Computed values

Compound & Case & Theory & Remark & Segregation energy at the most stable site, relative to the most stable site in bulk Cu (negative = bound) [eV] \\
\hline
H impurity in a Σ5(001) twist boundary of FCC Cu & 1.56 solute atoms per nm² & DFT (PBEsol) & the same calculation in r2SCAN missed its lab check & -0.13 \\